DFT results

In3GaSe3S [Pm, #6] by SevenNet-l3i5+D3(BJ) (machine-learned potential) → bulk modulus 30 GPa
InAlAsSb [Pm, #6] by LDA → bulk modulus 57 GPa
W4Mo3 [I4/mmm, #139] by PET-OMAD-S (machine-learned potential) → bulk modulus 282 GPa
Ag3Au5Zn8 [Pm-3m, #221] by MACE-MPA-0 (machine-learned potential) → bulk modulus 106 GPa
Al3InB2N6 [P1, #1] by PET-OMat-S (machine-learned potential) → bulk modulus 216 GPa
Bi4P4TeS5 [P2/m, #10] by SevenNet-l3i5 (machine-learned potential) (remark: doubtful: it relaxed to a cell whose proportions differ from the given one's by over 8%) → bulk modulus 15 GPa
Hg3ZnSe2TeS [Pm, #6] by Stillinger-Weber (force field) → bulk modulus 57 GPa
Ni2GeSi [Pmc21] by PET-OMat-S (machine-learned potential) → bulk modulus 148 GPa
In6Se5S [Cm, #8] by SevenNet-0+D3(BJ) (machine-learned potential) → bulk modulus 29 GPa
CaCdSn2O6 [R3] by SevenNet-0 (machine-learned potential) → bulk modulus 128 GPa
NiCo2SiGe [P-6m2, #187] by PET-OMat-S (machine-learned potential) → bulk modulus 182 GPa
CuAu-ordered InGaP2 [P-4m2, #115] by PBEsol+D3 → bulk modulus 79 GPa
MgCd2ZnS4 [Cm, #8] by PBEsol → bulk modulus 63 GPa
BaCaPb2Ti4O12 [Amm2, #38] by PBE → bulk modulus 66 GPa
KSn2SiP3 [Pmc21, #26] by PET-OMAD-S (machine-learned potential) → bulk modulus 21 GPa
B6PN5 [P31m, #157] by PBEsol → bulk modulus 319 GPa
spinel ZnSc2O4 by MACE-MPA-0+D3(BJ) (machine-learned potential) → bulk modulus 169 GPa
Ca4PAsI2 [C2/m, #12] by PET-MAD-S 1.6 (machine-learned potential) → bulk modulus 34 GPa
InAg3O2 [R-3m, #166] by PBEsol → bulk modulus 56 GPa
Co4GeSi3 [Pm, #6] by PET-OMat-S (machine-learned potential) → bulk modulus 175 GPa
Sc3AlGa4S12 [R3] by PET-OMat-S (machine-learned potential) → bulk modulus 70 GPa
HfSnSeS3 [C2/m, #12] by PET-OMat-S+D3(BJ) (machine-learned potential) → bulk modulus 39 GPa
MnFeTe2 [P-3m1] by MACE-MPA-0 (machine-learned potential) → bulk modulus 45 GPa
InGaPAs [I212121, #24] by PBE → bulk modulus 60 GPa